Computed values

## LuRuGe (Pnma, #62), r2SCAN cell and atomic positions, with c > a > b
PBEsol + Boltzmann transport with a constant mean free path results
remark: not checked against measurements
transverse orbital magnetoresistance Δρ/ρ at Bλ = 100 T nm (averaged over three axes): 1.6 %
transverse orbital magnetoresistance Δρ/ρ at Bλ = 1000 T nm (averaged over three axes): 46 %
orbital magnetoresistance with field parallel to current (average of three axes, B times mean free path = 100 T nm): 0.92 %
orbital magnetoresistance with field parallel to current (average of three axes, B times mean free path = 1000 T nm): 19 %

## Mg5In2 (Ibam, #72), geometry optimized at the r²SCAN level, axis convention c < a < b
LAK + Boltzmann transport with a constant mean free path results
remark: not checked against measurements
transverse orbital magnetoresistance Δρ/ρ at Bλ = 100 T nm (averaged over three axes): 5.1 %
transverse orbital magnetoresistance Δρ/ρ at Bλ = 1000 T nm (averaged over three axes): 84 %
orbital magnetoresistance with field parallel to current (average of three axes, B times mean free path = 100 T nm): 2.6 %
orbital magnetoresistance with field parallel to current (average of three axes, B times mean free path = 1000 T nm): 30 %

## Y3Rh3Ga8 (Immm, #71), r2SCAN-optimized geometry with lattice parameters a < b < c
r²SCAN with spin–orbit coupling + Boltzmann transport with a constant mean free path results
remark: not checked against measurements
transverse orbital magnetoresistance Δρ/ρ at Bλ = 100 T nm (averaged over three axes): 3.7 %
transverse orbital magnetoresistance Δρ/ρ at Bλ = 1000 T nm (averaged over three axes): 86 %
orbital magnetoresistance with field parallel to current (average of three axes, B times mean free path = 100 T nm): 1.7 %
orbital magnetoresistance with field parallel to current (average of three axes, B times mean free path = 1000 T nm): 26 %

## Nb2Se3 (P2_1/m, #11), r2SCAN cell and atomic positions, with c > a > b
HSE06 + Boltzmann transport with a constant mean free path results
remark: not checked against measurements
transverse orbital magnetoresistance Δρ/ρ at Bλ = 100 T nm (averaged over three axes): 2.9 %
transverse orbital magnetoresistance Δρ/ρ at Bλ = 1000 T nm (averaged over three axes): 68 %
orbital magnetoresistance with field parallel to current (average of three axes, B times mean free path = 100 T nm): 1.4 %
orbital magnetoresistance with field parallel to current (average of three axes, B times mean free path = 1000 T nm): 28 %